First-principles data

With DFT-LDA, we obtain for Cr2 N3 Ta4 in C2/m, monoclinic a magnetic moment of 0.11 μB per atom.

Calculations on a two-dimensional crystal of indium monosulfide with GGA-PBEsol yield a softest optical mode frequency at q = 0 (negative if unstable) of 43.78 cm-1.

With LAK, we obtain for Ba2 Se6 Ti1 Zr1 in P-3m1, trigonal a D(E) averaged from about 0.2 eV below to about 0.2 eV above E_F of 0.166 states/eV per atom.

With r²SCAN, we obtain for As1 P1 Sn1 Zn1 in Pmm2, orthorhombic (+1% uniaxial strain along [010]) (remark: without LO-TO splitting) a top zone-centre optical mode of 317 cm-1.

With GGA-PBEsol, we obtain for lanthanum ferrite in Pnma, orthorhombic (+0.75% biaxial strain in the (010) plane) (remark: doubtful) an E_strained − E_unstrained of 1.200 meV per atom.

Calculations on Li2 O1 Se1 Zn1 in P4/mmm, tetragonal with MACE-MPA-0 (machine-learned potential) yield a formation enthalpy of -1.35 eV/atom.

With PET-OMAD-S+D3(BJ) (machine-learned potential), we obtain for Al4 S2 Se1 Te1 in P3m1, trigonal an atomic volume of 23.0 A^3/atom.

Calculations on α-titanium in P6_3/mmc, hexagonal with rev-vdW-DF2 yield a compression modulus of 118 GPa. Experiment gives Ti (P63/mmc) a bulk modulus of 106 GPa (298 K).